| Crystal | Case | Method | Remark | Result |
|---|---|---|---|---|
| tricarbonyl(2,3-dimethylbutadiene)ruthenium adsorbed on Mo(110), with half a layer of O in threefold hollows (2×1) | undissociated, 0.89 molecules/nm² | rev-vdW-DF2 | not checked against measurements; at best metastable, as a reacted form is lower in r2SCAN+rVV10 | adsorption energy, defined as E(adsorbate/surface) − E(surface) − E(free adsorbate) -1.36 eV |
| H-passivated Si(001)-(2×1) | reaction H* + H* → H2(g) (recombinative desorption) with one atom from each of two neighbouring top atoms that aren't dimerised (SiH-H and GeH-H), surface supercell of 2.36 nm² | RPBE//r²SCAN+rVV10 | not checked against measurements | ΔE_rxn (separated products) -0.23 eV; reaction energy, final state = products on the surface before desorption -0.20 eV; energy required to desorb the gaseous product -0.03 eV |
| cleavage of the SiBr₂–F bond in gas-phase SiFBr₂ | - | PBE0-D3(BJ)//ωB97X-D3(BJ) | not checked against measurements | bond dissociation energy D_0 4.63 eV |
| gas-phase dissociative ionization e⁻ + GaEtCl2 → GaCl2⁺ + C2H5 + 2 e⁻ | - | r²SCAN-D4//ωB97X-D3(BJ) | not checked against measurements | thermochemical reaction threshold ΔE(0 K) 11.04 eV |
| CHCHCHCHCO adsorbate on Rh(111) | - | rev-vdW-DF2 | this method missed its lab check | formation energy relative to CH₄(g), H₂O(g) and H₂(g) 4.48 eV |
| amorphous InGaZnO_x (In/Ga/Zn molar ratio 1/2/1) | Zn atom (neighbours O at 1.91, 1.94, 2.06 and 2.10 Å; nearest metal Zn at 2.77 Å; 3.77 Å from the defect) at interstitial H (charge +1; as a hydroxyl; nearest metals Ga at 2.5 Å, Ga at 2.5 Å, In at 2.6 Å, Ga at 2.9 Å and Ga at 3.3 Å) | r²SCAN ΔSCF | not checked against measurements; a learned potential made the glass; without the cell's charged background, about 0.2 eV higher per unit of positive charge | Zn 2p core-level shift (CLS) from the mean Zn binding energy in the pristine film 0.30 eV |
| the gas-phase dissociation TiH2 → TiH + H | - | B2GP-PLYP-D3(BJ)//ωB97X-D3(BJ) | not checked against measurements | bond dissociation energy D_0 2.65 eV |
| gas-phase dissociative electron attachment e⁻ + SeCl(NHMe) → SeCl + NHMe⁻ | - | r²SCAN-D4//ωB97X-D3(BJ) | not checked against measurements | thermochemical reaction threshold ΔE(0 K) 2.11 eV |
| β-Si₃N₄(0001) surface bearing 6.0 OH and 6.0 NH per nm², with adsorbed HCl | undissociated, 0.67 molecules/nm² | rev-vdW-DF2//r²SCAN+rVV10 | not checked against measurements; the surface is metastable, as it has a lower form | adsorption energy, defined as E(adsorbate/surface) − E(surface) − E(free adsorbate) -0.33 eV |
| 3C-silicon carbide | Li substitutional on C (LiC), charge state +3, Li relaxed off-center, resembling an interstitial–vacancy pair | HSE06 | from a small supercell, whose images affect the defect strongly | distance r(Li–Si) to the 7th nearest Si (counting atoms neighbouring Li or its site before relaxation) 3.75 angstrom; Li–Si bond-stretching force constant (7th closest Si atom among the neighbours of Li and of its original site) 0.0 eV/Å² |
| a-SiO₂ slab with 4.1 surface OH per nm² | trichloro(cyclopentadienyl)hafnium adsorbed on a full inhibitor layer of bis(dimethylamino)dimethylsilane (bound by SiMe2(NMe2)2 + H* → SiC4H12N* + C2H7N; 2.1 per nm²), less one molecule per cell,, in-plane cell area 1.45 nm², pressure of the gas 10 Pa | transition-state theory on optB88-vdW//r²SCAN+rVV10 | not checked against measurements; one patch of a glass that a learned potential made; the reference layer relaxed to a lower form; the slab has a lower form; with estimated vibrations | log₁₀ of the equilibrium fractional surface coverage of the undissociated molecule at 250 °C, reactions excluded -5.7 |
| reaction Al(hfac)Cl* → Al(hfac)* + Cl* on Al-terminated θ-CuAl2(001) | hfac: hexafluoroacetylacetonate | rev-vdW-DF2 | this method missed its lab check | activation energy (E_a) relative to the adsorbed reactant state 0.80 eV |
| CH₂CHCH₂(ads) → CH₂CHCH(ads) + H(ads) on Si-terminated CoSi₂(111) | - | harmonic transition-state theory on optB88-vdW//rev-vdW-DF2 | the same calculation in rev-vdW-DF2 missed its lab check on barriers; the barrier may be too low, as DFT didn't follow the whole path | log10 of the forward rate constant in s⁻¹ at 200 °C 6.3; log10 of the forward rate constant in s⁻¹ at 300 °C 7.7; log10 of the forward rate constant in s⁻¹ at 400 °C 8.6; log10(k_rev/s⁻¹) at 300 °C, per site at unit coverages 6.6 |
| the gas-phase dissociation CFBr2I⁻ → CBr2I + F⁻ | - | ωB97M-V//ωB97X-D3(BJ) | not checked against measurements | dissociation energy at 0 K 2.76 eV |
| InGaZnO₄ in the amorphous phase | In atom (bonded to 4 O; to 5 O without the defect; 2.97 Å from the defect) at interstitial H (charge +1; as a hydroxyl; nearest metals Zn at 2.2 Å, Zn at 2.4 Å, Zn at 2.7 Å, In at 2.7 Å and In at 2.9 Å) | LAK on r²SCAN geometries | such values missed their lab check, which had only other elements; a learned potential made the glass; the sign means little, as η is near 1 | ¹¹⁵In C_Q -49 MHz |
| polar tetragonal (P4mm) PbTiO₃(001) slab between the (001) faces of two short-circuited platinum electrodes | 13 cation planes thick, ending in TiO2, fcc Pt strained to fit the film, abrupt single-domain model | r²SCAN+rVV10 | not checked against measurements; a band edge is near the Fermi level in r2SCAN+rVV10, so carriers may spill into the film | normal component of the zero-field polarisation for the structure at the film's mid-thickness 83.5 μC cm⁻²; dielectric displacement at the film centre 82.2 μC cm⁻² |
| AlN(0001) with 0.75 ML NH₂ and 0.25 ML NH₃ together capping every top Al atom | F atom (in HF, which has no bond to the surface; bonded to H; donating an H bond to F) of reacted F2 (split into HF (with H from the slab, with no bond to the surface) and F (on Al)), coverage 1.00 × 10¹⁴ cm⁻² | PBEsol ΔSCF on r²SCAN+rVV10 geometries | not checked against measurements; the slab has an unscreened polarization field; other products may be lower | ΔE_B(F 1s) relative to F-bound F in F₂ gas -6.25 eV |
| amorphous InGaZnO_x (In/Ga/Zn molar ratio 1/3/2) | O atom (of a hydroxyl; neighbours Zn at 2.02 Å (which has 4 O), Ga at 2.14 Å (6 O), In at 2.28 Å (5 O); H at 0.972 Å; 0.97 Å from the defect) at interstitial H (charge +1; as a hydroxyl; nearest metals Zn at 2.4 Å, Zn at 2.5 Å, Ga at 2.6 Å, Zn at 2.7 Å and In at 2.7 Å) | r²SCAN ΔSCF | a learned potential made the glass; without the cell's charged background, about 0.2 eV higher per unit of positive charge | O 1s core-level shift (CLS) from the mean O binding energy in the pristine film 1.50 eV |
| W-substitutional La in freestanding ML 2H-WSe₂ | - | HSE06 | such values missed their lab check | double acceptor level (2−/−) above E_v 1.78 eV; double acceptor level (2−/−) below E_c 0.30 eV; vacuum-aligned ε(-1/-2) -3.69 eV |
| O vacancy in the vicinity of the a-InGaZn₄O₇/a-Al₂O₃ interface | 3.0 Å from interface 2 in a-Al₂O₃, coordinated by 3 Al | HSE06 | one site in one model; one charge is only metastable; this method missed its lab check; includes rebonding | vertical transition level relative to the a-InGaZn₄O₇ valence band maximum, q = 0 → +1 0.89 eV; relaxation energy after the vertical transition from charge 0 to +1 1.64 eV; mass-weighted distortion ΔQ (+1/0) 4.4 amu^½ Å |
| HF-induced Si–O bond scission in Si(CH₃)(OH)₂–OSi(OH)₃ (low-k OSG cluster model) in water | microsolvated by 3 extra waters, 1 mol/L etchant, associative route | r²SCAN-D4/SMD//B3LYP-D4 | this method missed its lab check | ΔG_RC relative to isolated reactants (T = 25 °C) 4.7 kJ/mol; activation free energy from the separated reactants to the first transition state (Si–F bond formation) at 25 °C 64.4 kJ/mol; ΔG(separated reactants → intermediate adduct) at 25 °C 45.7 kJ/mol; G(TS2) − G(separated reactants) for Si–O bond breaking with H transfer at 25 °C 46.3 kJ/mol; Gibbs free energy of the product complex relative to the separated reactants at 25 °C 1.0 kJ/mol |
| H loss from cyclo[C(CC)CCC(CH₂)CHCH]* to the surface, giving cyclo[C(CC)CCC(CH)CHCH]* + H*, on Ru(101̄5) | - | RPBE//rev-vdW-DF2 | not checked against measurements | energy of reaction with all species adsorbed separately 0.41 eV |
| SiHF₃ on a NiSi(010) surface terminated by both Ni and Si atoms (indexed with b < a < c) | - | rev-vdW-DF2 | some starts fell apart, so it may be short-lived | zero-point energy change on adsorption (ΔZPE) -0.02 eV; total net Bader charge summed over the adsorbate atoms -0.15 e; ΔWF on adsorption, 1.16 nm² per adsorbate 0.56 eV; highest harmonic vibrational frequency of the adsorbate 1723 cm-1 |
| aqueous-phase scission of the germanium–silicon bond in Ge(SiH₃)(OH)₂-SiH₃ (a molecular model for SiGe) by the F⁻ ion | plus 3 explicit H2O, etchant conc. 1 M, proceeding directly with no adduct on a path other than the lowest found | PBE0-D3(BJ)/SMD//B3LYP-D4 | this method missed its lab check; ωB97M-V's barriers for Ge and SiGe are far above those from measured etch rates | ΔG‡ at 25 °C (maximum rise in G from the reactants or any prior minimum) 121.7 kJ/mol |